First-principles data

Task: estimate the r2SCAN meta-GGA result for a (010)-oriented CoTiRhSe4 surface (Cm, no. 8) (7.0 Å film).
Answer: ionization potential 5.3 eV